Calculated properties

DFT-PBEsol gives Cu2O2Pb in C2/c (under +2.25% shear between [001] and [010]) an electron effective mass of 0.39 m_e.
DFT-r2SCAN gives CdTe2Zn in P3m1 (-1% (0001) biaxial strain) an electron effective mass of 0.11 m_e.
DFT-PBE predicts that O2SnZn in P4mm has an electron effective mass of 0.37 m_e.
DFT-PBEsol predicts that BaCaHfZrO6 in I-4 (-0.5% biaxial strain in the (100) plane) has an electron effective mass of 1.24 m_e.
RPBE gives GaAlN2 in C2 an electron effective mass of 0.25 m_e.
rSCAN predicts that Ga3GdO6 in Cm has an electron effective mass of 0.29 m_e.
DFT-PBE gives In2AlP2As in P3m1 (+3% biaxial strain in the (0001) plane) an electron effective mass of 0.05 m_e.
PBE+D3(BJ) predicts that K2Li2Se3Te in P3m1 (under 0.5 GPa pressure) has an electron effective mass of 0.31 m_e.
vdW-DF-cx predicts that monoclinic hafnium oxide (-1.5% [010] uniaxial strain) has an electron effective mass of 1.76 m_e.
DFT-PBE gives omeiite (As2Os) (+0.5% (010) biaxial strain) an electron effective mass of 0.30 m_e.
PBEsol+SOC predicts that GaAlP2 in R3m (at 3 GPa) (remark: doubtful: the k-points may have missed a band edge, or a crossing of bands) has an electron effective mass of 0.37 m_e.
DFT-PBEsol gives Ca2O8P2Sr in R-3m (+2.4% [0001] uniaxial strain) an electron effective mass of 1.40 m_e.
DFT-PBE predicts that hexagonal boron nitride (uniaxially strained by -3% along [11-20], zero transverse strain) has an electron effective mass of 0.54 m_e.
DFT-PBE gives an atomically thin sheet of MoS4W an electron effective mass of 0.43 m_e.
DFT-PBEsol predicts that CuPt-type GaInP2 has an electron effective mass of 0.06 m_e. Experimentally, GaInP2 (partially ordered, R3m) has an electron mass of 0.08 m_e (film, from linear shift of interface free-electron to acceptor line in GaAs/GaInP2 heterostructure, magneto-photoluminescence).
PBE+D3(BJ) gives HfSnCl8 in P2 (-3% uniaxial strain along [100]) (remark: doubtful) an electron effective mass of 3.21 m_e.
AM05 gives GePb2O6 in C2 an electron effective mass of 0.19 m_e.
DFT (LDA) gives AlB7N8 in Cm (under 2 GPa pressure) (remark: doubtful) an electron effective mass of 0.99 m_e.
DFT-r2SCAN gives Mo2Se3Te in P3m1 (-1.5% biaxial strain in the (0001) plane) an electron effective mass of 0.48 m_e.
DFT-PBE predicts that BaO9Pb2Sn3 in P4/mmm has an electron effective mass of 0.20 m_e.
rVV10 gives Ge7O8Sn in Cm an electron effective mass of 0.44 m_e.
DFT-PBEsol predicts that Br6SeTl2 in Fm-3m has an electron effective mass of 0.30 m_e.
DFT-PBEsol gives BiGa2InO6 in R3 (under +2.4% shear between [1-100] and [0001]) an electron effective mass of 0.56 m_e.
PBEsol+D3(BJ) predicts that S3Se5Sn4 in Cm (-1% (100) biaxial strain) (remark: doubtful) has an electron effective mass of 0.33 m_e.
SCAN predicts that InO3Sc in R32 has an electron effective mass of 0.36 m_e.
DFT-PBE predicts that tetragonal strontium zirconate (uniaxially strained by +1.6% along [001], zero transverse strain) has an electron effective mass of 0.70 m_e.
PW91 gives Ba2LaNbO6 in C2/m (-2.4% (001) biaxial strain) an electron effective mass of 0.81 m_e.
DFT-PBE gives GeO4Si in P21 an electron effective mass of 0.54 m_e.
DFT-r2SCAN gives HfO8TiZr2 in I-42m (+3% [100] uniaxial strain) an electron effective mass of 2.88 m_e.
DFT-r2SCAN predicts that α-bismuth oxide in P21/c (remark: doubtful) has an electron effective mass of 1.03 m_e.
DFT-PBEsol gives rock-salt barium selenide (uniaxially strained by +3.6% along [111], zero transverse strain) an electron effective mass of 0.41 m_e.
DFT-PBEsol predicts that LiI in P63mc (-2.25% biaxial strain in the (0001) plane) has an electron effective mass of 0.33 m_e.